Calculated properties

Within r2SCAN meta-GGA, VNbWRu3 (space group #99) is found to have a cell length a of 2.917 angstrom, a length of lattice vector c of 10.38 angstrom, a density ρ of 11.86 g cm⁻³, a mean distance to the closest neighbouring atom of 2.619 angstrom, a shortest Ru–neighbor distance in the first coordination shell of 2.501 angstrom and a maximum first-shell bond length around ruthenium of 2.937 angstrom. Ti3MoAl2 (space group P-3m1) (+1.5% uniaxial strain along [0001]) was studied in r2SCAN meta-GGA, where its cell length a equals 4.466 angstrom, its length of lattice vector c equals 5.594 angstrom, its density ρ equals 5.045 g cm⁻³, its mean distance to the closest neighbouring atom equals 2.714 angstrom, its shortest Ti–neighbor distance in the first coordination shell equals 2.682 angstrom and its maximum first-shell bond length around titanium equals 3.233 angstrom. ordered MnP0.25Sb0.625As0.125 (space group #8) was studied in GGA-PBEsol, where its cell length a equals 11.48 angstrom, its lattice constant b equals 6.943 angstrom, its length of lattice vector c equals 8.460 angstrom, its density ρ equals 7.934 g cm⁻³, its mean distance to the closest neighbouring atom equals 2.378 angstrom and its conventional unit cell angle β equals 132.6 °. Sn5C4O (space group #71) ((001) plane strained biaxially by -3%) was studied in r2SCAN meta-GGA, where its cell length a equals 3.319 angstrom, its lattice constant b equals 4.566 angstrom, its length of lattice vector c equals 17.60 angstrom, its density ρ equals 8.187 g cm⁻³, its mean distance to the closest neighbouring atom equals 2.290 angstrom and its shortest C–neighbor distance in the first coordination shell equals 2.283 angstrom. 87R-silicon carbide (space group #160) ([1-100] axis strained uniaxially by -0.75%) was studied in HSE06 hybrid DFT, where its cell length a equals 3.058 angstrom, its length of lattice vector c equals 218.8 angstrom, its density ρ equals 3.255 g cm⁻³, its mean distance to the closest neighbouring atom equals 1.874 angstrom, its shortest Si–neighbor distance in the first coordination shell equals 1.873 angstrom and its maximum first-shell bond length around silicon equals 1.890 angstrom. As measured, unstrained SiC (84R, R3m) has a = 3.08, c = 211.4 Å. As measured, unstrained SiC (α (6H), P63mc) has a density of 3.2 g/cm³. ordered Si0.5Ge0.375Sn0.125 (space group #38) (at 1 GPa) was studied in r2SCAN meta-GGA, where its cell length a equals 3.981 angstrom, its lattice constant b equals 7.996 angstrom, its length of lattice vector c equals 11.29 angstrom, its density ρ equals 4.148 g cm⁻³ and its mean distance to the closest neighbouring atom equals 2.415 angstrom. Within HSE06 hybrid DFT, LuAlH6 (space group R-3m) (at 2 GPa) is found to have a cell length a of 6.103 angstrom, a length of lattice vector c of 5.866 angstrom, a density ρ of 5.476 g cm⁻³, a mean distance to the closest neighbouring atom of 1.763 angstrom, a shortest Lu–neighbor distance in the first coordination shell of 2.221 angstrom and a maximum first-shell bond length around lutetium of 2.262 angstrom. Sr2CaMgCu4Sb4 (space group #12) ((001) plane strained biaxially by -1%) was studied in r2SCAN meta-GGA, where its cell length a equals 18.05 angstrom, its lattice constant b equals 4.405 angstrom, its length of lattice vector c equals 7.758 angstrom, its density ρ equals 5.805 g cm⁻³, its mean distance to the closest neighbouring atom equals 2.773 angstrom and its shortest Mg–neighbor distance in the first coordination shell equals 2.963 angstrom. Within r2SCAN meta-GGA, Li2CuSbS4 (space group #7) ((001) plane strained biaxially by -1%) is found to have a cell length a of 6.309 angstrom, a lattice constant b of 6.625 angstrom, a length of lattice vector c of 10.13 angstrom, a density ρ of 3.274 g cm⁻³, a mean distance to the closest neighbouring atom of 2.329 angstrom and a shortest S–neighbor distance in the first coordination shell of 2.275 angstrom. Within HSE06 hybrid DFT, B3 beryllium selenide is found to have a cell length a of 5.143 angstrom, a density ρ of 4.295 g cm⁻³, a mean distance to the closest neighbouring atom of 2.227 angstrom, a shortest Be–neighbor distance in the first coordination shell of 2.227 angstrom and a maximum first-shell bond length around beryllium of 2.227 angstrom. Measurements on BeSe (F-43m) find a = 5.139 Å (sphalerite, 298 K) and a density of 4.315 g/cm³ (sphalerite). C20H16Br2 (space group #2) (at 6 GPa) was studied in HSE06+D3, where its cell length a equals 3.772 angstrom, its lattice constant b equals 7.082 angstrom, its length of lattice vector c equals 12.00 angstrom, its density ρ equals 2.204 g cm⁻³, its mean distance to the closest neighbouring atom equals 1.174 angstrom and its shortest H–neighbor distance in the first coordination shell equals 1.076 angstrom. Within HSE06 hybrid DFT, TiNiGe half-Heusler is found to have a cell length a of 5.604 angstrom, a density ρ of 6.763 g cm⁻³, a mean distance to the closest neighbouring atom of 2.427 angstrom, a shortest Ni–neighbor distance in the first coordination shell of 2.427 angstrom and a maximum first-shell bond length around nickel of 2.427 angstrom. Experiment gives TiNiGe (NiTiSi type, Pnma) a density of 7.11 g/cm³ (293 K, X-ray density, X-ray diffraction). TaCo2Ni (space group #119) was studied in r2SCAN meta-GGA, where its cell length a equals 3.642 angstrom, its length of lattice vector c equals 7.318 angstrom, its density ρ equals 12.23 g cm⁻³, its mean distance to the closest neighbouring atom equals 2.575 angstrom, its shortest Ta–neighbor distance in the first coordination shell equals 2.575 angstrom and its maximum first-shell bond length around tantalum equals 2.581 angstrom. Ga2TeSe4 (space group #87) ([001] axis strained uniaxially by +2%) was studied in HSE06 hybrid DFT, where its cell length a equals 7.649 angstrom, its length of lattice vector c equals 6.579 angstrom, its density ρ equals 5.030 g cm⁻³, its mean distance to the closest neighbouring atom equals 2.494 angstrom, its shortest Ga–neighbor distance in the first coordination shell equals 2.440 angstrom and its maximum first-shell bond length around gallium equals 2.440 angstrom. Within GGA-PBEsol, NiPd (space group #51) (at 9 GPa) is found to have a cell length a of 4.207 angstrom, a lattice constant b of 2.643 angstrom, a length of lattice vector c of 4.366 angstrom, a density ρ of 11.30 g cm⁻³, a mean distance to the closest neighbouring atom of 2.513 angstrom and an avg. NN distance at the Pd site (12 neighbors) of 2.587 angstrom. IrIn2BiO8 (space group #65) was studied in r2SCAN meta-GGA, where its cell length a equals 6.746 angstrom, its lattice constant b equals 6.927 angstrom, its length of lattice vector c equals 6.558 angstrom, its density ρ equals 8.224 g cm⁻³, its mean distance to the closest neighbouring atom equals 2.016 angstrom and its shortest In–neighbor distance in the first coordination shell equals 2.122 angstrom.